Within r2SCAN, Si4 Ti3 (Cmcm) is found to have a formation enthalpy of -0.58 eV per atom.
Within LDA, Sr3MgIn (Cmcm) is found to have a formation enthalpy of -0.26 eV per atom.
Within r2SCAN, Al1 La2 Pd2 (Immm) is found to have a formation enthalpy of -0.82 eV per atom.
Within PBEsol, Al2 Ru3 Sc1 (Cmmm) is found to have a formation enthalpy of -0.58 eV per atom.
Within r2SCAN, Al1 Mn3 Nb2 (P6_3/mmc) is found to have a formation enthalpy of -0.19 eV per atom.
molybdenum (Im-3m) was studied in r2SCAN, where its formation enthalpy equals 0.00 eV per atom.
TiSe3 (P21/m) was studied in r2SCAN+rVV10, where its formation enthalpy equals -0.96 eV per atom.
calcium indium oxide (Pnma) was studied in HSE06, where its formation enthalpy equals -2.04 eV per atom.
Cu2 In2 Mg1 S5 (C222_1) was studied in HSE06, where its formation enthalpy equals -0.82 eV per atom.
Within r2SCAN, N3 Ti1 Y2 (Immm) is found to have a formation enthalpy of -1.80 eV per atom.
Ga2 Se1 Si1 (I-42d) was studied in HSE06, where its formation enthalpy equals -0.31 eV per atom.
As2 O6 Sr1 (P6_3/mcm) was studied in r2SCAN+rVV10, where its formation enthalpy equals -2.00 eV per atom.
As6 O24 Sr1 Zr4 (R-3) was studied in r2SCAN, where its formation enthalpy equals -2.33 eV per atom.
Within HSE06, As4 Be1 Si2 Zn1 (I-4) is found to have a formation enthalpy of -0.27 eV per atom.
Within r2SCAN, Co2 Ge4 Ho3 (C2/m) is found to have a formation enthalpy of -0.74 eV per atom.
Al4 Fe3 Mn1 (P4/mmm) was studied in PBEsol, where its formation enthalpy equals -0.30 eV per atom.
Within r2SCAN+rVV10, Ag2BeSiS4 (I-4) is found to have a formation enthalpy of -0.66 eV per atom.
Within r2SCAN, In1 Sc2 Te1 (P6_3/mmc) is found to have a formation enthalpy of -0.80 eV per atom.
Within HSE06, O4 Sn1 Zr1 (P2/c) is found to have a formation enthalpy of -2.60 eV per atom.
Within r2SCAN+rVV10, Mg4Te3Se (P-4m2) is found to have a formation enthalpy of -1.12 eV per atom.
Within r2SCAN, As1 Ni6 Si1 (Cmcm) is found to have a formation enthalpy of -0.28 eV per atom.
Within r2SCAN+rVV10, Mo1 Sn2 (P6_222) is found to have a formation enthalpy of 0.01 eV per atom.
Ge4 Nb5 (Pnma) was studied in PBEsol, where its formation enthalpy equals -0.48 eV per atom.
Bi1 O5 Ru1 (P1) was studied in r2SCAN+rVV10, where its formation enthalpy equals -0.93 eV per atom.
C3 Mo2 Ti2 (C2/m) was studied in r2SCAN, where its formation enthalpy equals -0.60 eV per atom.
BaMg4Sn2 (P42/mnm) was studied in r2SCAN, where its formation enthalpy equals -0.40 eV per atom.
Cu2 Mn1 Te3 (Fdd2) was studied in r2SCAN, where its formation enthalpy equals -0.20 eV per atom.
Ag1 In1 Zr6 (I-4m2) was studied in r2SCAN, where its formation enthalpy equals -0.14 eV per atom.
Within r2SCAN, Bi12 O20 Zn1 (I23) is found to have a formation enthalpy of -1.22 eV per atom.
La5 S1 Sb4 (I4/m) was studied in r2SCAN+rVV10, where its formation enthalpy equals -1.69 eV per atom.
La2 O5 Zn2 (Pnma) was studied in r2SCAN+rVV10, where its formation enthalpy equals -2.77 eV per atom.
Ni1 Te2 V1 (Pmna) was studied in r2SCAN, where its formation enthalpy equals -0.41 eV per atom.